Computed values

Task: estimate the PBEsol ΔSCF on r2SCAN+rVV10 geometries result for a surface Hf atom (bonded to 6 O, and to F of the adsorbate; 1.2 Å below the adsorbate-free surface's top heavy atom) beside intact adsorbed BF3 on hydroxylated m-HfO2(001) at a bridging OH coverage of 7.6 nm⁻² (adsorbate coverage of 0.95 per nm²) (remark: its lab check passed, but had no case like this; its calibration, in a metal, may not carry over; less sure for a transition metal in a compound).
Answer: Hf 4f7/2 core-level binding energy (CLBE, from the surface's pre-adsorption vacuum level, aligned to one measured peak) 21.44 eV

Q: What does r2SCAN ΔSCF on r2SCAN+rVV10 geometries give for a Hf atom (bonded to 4 N, and to 2 Pt of the surface) of intact adsorbed Hf(NMe2)4 on clean Pt(111) (adsorbate coverage of 0.94 per nm²) (remark: its lab check passed, but had no case like this; its calibration, in a metal, may not carry over; less sure for a transition metal in a compound)?
A: The EB(Hf 4f7/2) (EF = 0, calibrated to one experimental line) is 15.18 eV.

Q: What does HSE06 ΔSCF on r2SCAN+rVV10 geometries give for a Hf atom (in a molecule with no bond to the surface; bonded to 4 O) of intact adsorbed Hf(OtBu)4 on β-Si3N4(0001) with 6.0 NH2 and 6.0 NH per nm² (coverage 0.67 per nm²) (remark: its lab check passed, but had no case like this; its calibration, in a metal, may not carry over; less sure for a transition metal in a compound)?
A: The Hf 4f7/2 core-level binding energy (CLBE, from the surface's pre-adsorption vacuum level, aligned to one measured peak) is 20.74 eV.

Q: What does HSE06 ΔSCF on r2SCAN+rVV10 geometries give for a Hf atom (in a molecule with no bond to the surface; bonded to 3 N and 5 C) of intact adsorbed HfCp(NMe2)3 on Si(100)-(2×1), with one OH and one H on each dimer, and every OH on the same side of the row (coverage 0.85 per nm²) (remark: its lab check passed, but had no case like this; the surface is metastable, as it has a lower form; its calibration, in a metal, may not carry over; less sure for a transition metal in a compound)?
A: The Hf 4f7/2 core-level binding energy (CLBE, from the surface's pre-adsorption vacuum level, aligned to one measured peak) is 20.45 eV.

Task: estimate the HSE06 ΔSCF on r2SCAN+rVV10 geometries result for a Hf atom (bonded to 3 N and 5 C, and to O of the surface) of intact adsorbed HfCp(NMe2)3 on clean h-La2O3(0001) surface (adsorbate coverage of 0.83 per nm²) (remark: its lab check passed, but had no case like this; its calibration, in a metal, may not carry over; a little less sure, as it converged slowly; less sure for a transition metal in a compound).
Answer: Hf 4f7/2 core-level binding energy (CLBE, from the surface's pre-adsorption vacuum level, aligned to one measured peak) 20.51 eV

Q: What does HSE06 ΔSCF on r2SCAN+rVV10 geometries give for a Hf atom (in a molecule with no bond to the surface; bonded to 3 N and 5 C) of intact adsorbed HfCp(NMe2)3 on TMS-functionalized α-cristobalite SiO2(101) with 2.4 O-TMS and 2.4 OH per nm² (adsorbate coverage of 0.61 per nm²) (remark: its lab check passed, but had no case like this; one of several forms of this termination; its calibration, in a metal, may not carry over; less sure for a transition metal in a compound)?
A: The Hf 4f7/2 core-level binding energy (CLBE, from the surface's pre-adsorption vacuum level, aligned to one measured peak) is 19.68 eV.

Q: What does HSE06 ΔSCF on r2SCAN+rVV10 geometries give for a Hf atom (bonded to 4 Br, and to 2 O of the surface) of intact adsorbed HfBr4 on hydroxylated m-ZrO2(-111) at a bridging OH coverage of 4.5 nm⁻² (adsorbate coverage of 0.75 per nm²) (remark: its lab check passed, but had no case like this; its calibration, in a metal, may not carry over; a bond of the surface opens; less sure for a transition metal in a compound)?
A: The Hf 4f7/2 core-level binding energy (CLBE, from the surface's pre-adsorption vacuum level, aligned to one measured peak) is 21.60 eV.

Q: What does RPBE ΔSCF on r2SCAN+rVV10 geometries give for a Hf atom (bonded to 10 C and 2 Cl) of intact adsorbed HfCp2Cl2 on bare, unpassivated (100) TiN (adsorbate coverage of 0.86 per nm²) (remark: its lab check passed, but had no case like this; its calibration, in a metal, may not carry over; a charge-transfer final state, so the main line may lie higher; less sure for a transition metal in a compound)?
A: The EB(Hf 4f7/2) (EF = 0, calibrated to one experimental line) is 15.68 eV.